Crystal	Space group	Case	Functional	Remark	Result
bare m-HfO2(001) surface	-	Cl atom (bonded to Cl, and to O and Hf of the surface) of intact adsorbed Cl2, coverage 0.95 per nm²	r2SCAN on r2SCAN+rVV10 geometries	the surface is metastable, as it has a lower form; partly dissociated, with a bond stretched by over 18%; at best metastable, as a reacted form is lower; a bond of the surface opens; less sure, as electrons probably drifted into a level that the hole pulls down	Bader charge of Cl with the core hole (hole charge included) 0.36 e; Bader electrons gained by the adsorbate upon core-hole creation (overestimates the charge transfer) 0.47
Ti2AlC	P63/mmc	Fe in an interstitial position (Fe_{i})	PBEsol on r2SCAN geometries	-	Fe magnetic moment 1.10 μB
θ-aluminum(III) oxide	C2/m	H in an interstitial position complexed with a missing O atom (H_{i}–v_{O}), charge 0, spin 1/2, on the O site with 3 Al at a mean 1.79 Å, about Cs symmetry, nucleus: Al with 3 O at 1.76 to 1.80 Å and 1 H at 1.93 Å, with the most spin, mean of 2 alike	PBEsol on HSE06 geometries	this charge is never the stable one; the isotropic part lacks core polarization	isotropic hyperfine parameter a for ²⁷Al 423 MHz; ²⁷Al anisotropic hyperfine constant b (A∥ = a + 2b) 23.7 MHz
reaction Si3H8* → SiH3SiH2* + SiH3* on Si-terminated C54-TiSi2(111) precovered with 15.4 F per nm²	-	1.36 nm² cell	r2SCAN+rVV10//rev-vdW-DF2	the same calculation in rev-vdW-DF2 missed its lab check on clean surfaces' barriers; the layer has a lower arrangement that the search missed; the surface itself rearranges; counts from the reactant's rearranged layer; the top may be too high, as its layer is in a higher form than the reactant's; may include a further rebuilding of the surface; only an estimate, as no saddle converged; it binds differently on the clean surface	transition-state destabilization relative to the clean surface, both energies referenced to the gas (positive = less stable) 2.88 eV
the gas-phase ligand exchange Rh(CH2CHCH2)(CO)2 + GeH4 → RhH(CO)2 + GeH3CH2CHCH2	-	-	r2SCAN-D4//ωB97X-D3(BJ)	not checked against measurements	H(products) − H(reactants) at 298 K 141.5 kJ/mol
clean (001) surface of monoclinic ZrO2	-	ordered monolayer of the thiol C10H5F17S (R-SH → RS* + H*, R = 1H,1H,2H,2H-perfluorodecyl, H* on a surface anion), 3.73 molecules per nm², 1 per cell	rev-vdW-DF2	this kind of calculation missed its lab check; such changes were mostly too negative; the surface may rebuild to a lower form	work function shift ΔΦ on coating (vacuum-level step, excluding band bending) 0.45 eV
amorphous In-Ga-Zn-O (In:Ga:Zn = 1:3:6)	-	In atom (bonded to 5 O and 1 H; to 6 O without the defect; 2.10 Å from the defect) at an O vacancy holding two H (charge 0; as two H on metals; the missing O was bonded to 3 In and 1 Zn; nearest metals Zn at 2.3 Å, In at 2.3 Å, In at 2.4 Å, In at 2.5 Å and In at 3.0 Å)	HSE06 on r2SCAN geometries	such values missed their lab check, which had only other elements; a learned potential made the glass	QCC C_Q for In-115 -146 MHz
the reaction SiCl3I* → SiCl2I* + Cl* on Ni/Si-terminated NiSi(010) (axes b < a < c)	-	-	rev-vdW-DF2	this method missed its lab check; only an estimate, as no saddle converged	activation energy from the adsorbed reactant 0.18 eV; Ea,app (from the gas-phase reactant) -0.45 eV
amorphous In-Ga-Zn oxide (In:Ga:Zn = 2:3:1)	-	Ga atom (bonded to 5 O; 3.91 Å from the defect) at an O vacancy with one H 2.0 Å away (charge -1; as H on metal; the missing O was bonded to 1 In and 2 Ga; the metals nearest to the vacant site are In at 1.5 Å, Ga at 2.0 Å, Ga at 2.6 Å, Zn at 3.3 Å and Ga at 3.4 Å)	r²SCAN	not checked against measurements; a learned potential made the glass; it may ionize in a larger cell; metals trap two of the electrons, and in HSE06 such forms are almost never as stable as charge +1; without the cell's charged background, about 0.2 eV higher per unit of positive charge; with the core hole its sign may differ	Ga 1s binding energy shift in the initial-state approximation, relative to the Ga mean in the pristine film -0.30 eV; initial-state ΔBE(Ga 1s) vs. the same atom without the defect 0.02 eV
anatase (titanium(IV) oxide)	-	Al-for-Ti substitution (AlTi), net spin 1 μB at charge 0 and 0 μB at charge -1	DD-r2SCAN	the same atoms are lower as another defect; the host also self-traps holes; from an extrapolated curve; such barriers missed their lab check, and real ones can be far lower	classical hole capture barrier at charge -1 from the configuration coordinate diagram 0.01 eV; hole capture barrier from Marcus theory (initial charge state -1) 0.03 eV
GaAlSb2	P-4m2	Gd on Ga's site, an ordered alloy	DD-RSH-CAM	-	nearest-neighbour distance dNN of Gd (neighbour: Sb), charge 0 2.94 Å; displacement of Gd from the lattice site in charge state 0 0.10 Å
I/Ge(100), coverage 1.6 I nm⁻², adsorbed on the clean p(2×2) buckled-dimer reconstruction	-	reaction 1/2 I2(g) → I(surface), 1.28 nm² cell	RPBE//r2SCAN+rVV10	r2SCAN+rVV10 missed its lab check on metals	cumulative average reaction energy up to this coverage, starting from zero -1.19 eV